Relaxed structures from a DFT study of C on B's site next to a vacancy of B in BN (F-43m)

They can include metastable forms, forms that only their symmetry keeps from distorting, and reference structures, such as a clean host or a free molecule. Many lattices were held, and may come from another functional. Learned potentials proposed many of the starting structures, and made any amorphous part.

A supercell with the defect (106 B, 1 C and 108 N atoms, charge -1, net moment 1 μB), relaxed in HSE06:
215
Lattice="0 10.8294 0 -10.8294 0 0 0 0 10.8294" pbc="T T T"
B -7.22 -0.001 0
B -9.024 1.804 0.001
B -5.413 1.807 0.001
B -1.803 1.805 0
B -10.828 3.61 0
B -7.217 3.612 0.003
B -9.023 5.414 0.001
B -5.408 5.418 0.005
B -1.801 5.412 0.001
B -7.22 7.218 0
B -3.608 7.221 0.006
B -9.026 9.022 0.002
B -1.807 9.019 0.002
B -0.001 10.826 0.003
N -9.926 0.902 0.903
N -6.318 0.904 0.9
N -2.706 0.907 0.902
N -8.121 2.708 0.902
N -4.512 2.708 0.901
N -0.899 2.705 0.9
N -9.924 4.51 0.9
N -6.314 4.513 0.904
N -2.705 4.492 0.879
N -8.118 6.316 0.905
N -4.51 6.317 0.898
N -0.884 6.315 0.88
N -9.926 8.121 0.901
N -6.322 8.123 0.895
N -2.707 8.124 0.896
N -8.122 9.927 0.902
N -4.513 9.94 0.889
N -0.903 9.927 0.902
B -5.414 0.002 1.803
B -7.219 1.805 1.806
B -3.611 1.809 1.807
B -0.001 1.806 1.806
B -9.024 3.612 1.806
B -5.409 3.616 1.81
B -1.805 3.617 1.801
B -7.207 5.416 1.816
B -3.577 5.437 1.82
B -0.006 5.417 1.802
B -9.025 7.219 1.807
B -5.396 7.208 1.812
B -1.83 7.194 1.823
B -7.219 9.024 1.806
B -3.594 9.024 1.805
B -0.01 9.016 1.813
B -9.026 10.827 1.807
B -1.807 10.827 1.811
N -2.654 6.26 2.617
N -4.589 8.219 2.61
N -8.123 0.903 2.708
N -4.514 0.906 2.706
N -0.902 0.908 2.709
N -9.926 2.707 2.708
N -6.319 2.706 2.707
N -2.709 2.717 2.715
N -8.121 4.513 2.709
N -4.51 4.51 2.71
N -0.9 4.502 2.71
N -9.927 6.317 2.706
N -6.297 6.316 2.724
N -8.117 8.12 2.709
N -0.906 8.121 2.708
N -9.926 9.928 2.708
N -6.322 9.934 2.706
N -2.707 9.934 2.705
B -7.22 0 3.611
B 0.001 0.003 3.616
B -9.026 1.806 3.611
B -5.418 1.802 3.607
B -1.809 1.809 3.611
B -7.224 3.606 3.613
B -3.63 3.62 3.606
B -0.006 3.617 3.605
B -9.026 5.419 3.608
B -5.38 5.413 3.645
B -1.846 5.476 3.57
B -7.204 7.216 3.613
B -0.014 7.226 3.603
B -9.025 9.022 3.61
B -5.396 9.017 3.621
B -1.83 9.006 3.635
B -3.608 10.823 3.608
N -9.924 0.91 4.514
N -6.318 0.903 4.513
N -2.707 0.906 4.513
N -8.127 2.705 4.513
N -4.517 2.705 4.513
N -0.915 2.721 4.513
N -9.931 4.516 4.511
N -6.334 4.491 4.515
N -2.757 4.551 4.542
N -8.12 6.316 4.513
N -0.915 6.329 4.5
N -9.927 8.124 4.512
N -6.297 8.105 4.513
N -8.118 9.924 4.513
N -4.51 9.931 4.512
N -0.884 9.949 4.515
N -4.548 6.2 4.629
N -2.654 8.212 4.569
B -9.023 -0.001 5.415
B -1.801 -0.001 5.418
B -7.22 1.805 5.413
B -3.611 1.801 5.413
B -0.004 1.811 5.416
B -9.03 3.613 5.413
B -5.424 3.604 5.404
B -1.817 3.622 5.422
B -7.221 5.411 5.418
C -3.656 5.435 5.394
B -0.014 5.429 5.4
B -9.026 7.221 5.41
B -5.38 7.184 5.416
B -1.846 7.259 5.353
B -7.207 9.014 5.413
B -3.577 9.01 5.392
B -0.006 9.028 5.413
B -5.408 10.824 5.411
N -8.12 0.903 6.318
N -4.512 0.905 6.318
N -0.899 0.91 6.32
N -9.929 2.711 6.317
N -6.314 2.709 6.32
N -2.707 2.708 6.319
N -8.128 4.51 6.319
N -4.488 4.514 6.315
N -0.91 4.516 6.313
N -9.931 6.318 6.313
N -6.334 6.314 6.338
N -2.757 6.288 6.278
N -8.121 8.121 6.317
N -4.51 8.119 6.319
N -0.9 8.119 6.327
N -9.924 9.929 6.32
N -6.314 9.925 6.316
N -2.705 9.95 6.337
B -10.828 0 7.219
B -3.603 0.002 7.221
B -9.025 1.805 7.219
B -5.413 1.803 7.218
B -1.801 1.804 7.221
B -7.222 3.611 7.219
B -3.6 3.603 7.226
B -0.001 3.612 7.217
B -9.03 5.417 7.216
B -5.424 5.425 7.225
B -1.817 5.407 7.208
B -7.224 7.216 7.223
B -3.63 7.223 7.209
B -0.006 7.225 7.212
B -9.024 9.024 7.217
B -5.409 9.019 7.213
B -1.805 9.028 7.212
B -7.217 10.826 7.217
N -9.925 0.904 8.123
N -6.316 0.903 8.121
N -2.706 0.908 8.126
N -8.122 2.708 8.122
N -4.512 2.709 8.12
N -0.901 2.708 8.121
N -9.929 4.512 8.118
N -6.314 4.509 8.12
N -2.708 4.51 8.121
N -8.127 6.316 8.124
N -4.517 6.316 8.124
N -0.915 6.316 8.109
N -9.926 8.121 8.122
N -6.319 8.122 8.123
N -2.709 8.114 8.112
N -8.121 9.927 8.122
N -4.512 9.928 8.122
N -0.899 9.929 8.124
B -5.413 -0.001 9.022
B -1.803 -0.001 9.024
B -10.828 1.804 9.025
B -7.218 1.805 9.025
B -3.605 1.806 9.024
B -9.025 3.61 9.024
B -5.413 3.611 9.026
B -1.801 3.608 9.025
B -7.22 5.416 9.025
B -3.611 5.417 9.028
B -0.004 5.413 9.018
B -9.026 7.218 9.023
B -5.418 7.222 9.027
B -1.809 7.218 9.02
B -7.219 9.024 9.024
B -3.611 9.022 9.02
B -0.001 9.023 9.024
B -9.024 10.828 9.025
N -8.121 0.903 9.927
N -4.512 0.906 9.923
N -0.9 0.902 9.927
N -9.925 2.707 9.926
N -6.316 2.708 9.926
N -2.706 2.703 9.921
N -8.12 4.511 9.926
N -4.512 4.511 9.924
N -0.899 4.509 9.919
N -9.924 6.316 9.919
N -6.318 6.316 9.926
N -2.707 6.316 9.924
N -8.123 8.122 9.926
N -4.514 8.123 9.924
N -0.902 8.121 9.921
N -9.926 9.927 9.927
N -6.318 9.929 9.925
N -2.706 9.927 9.922
B -3.607 0.004 10.825
B -3.603 3.608 10.827
B 0.001 7.213 10.826
B -5.414 9.026 10.827
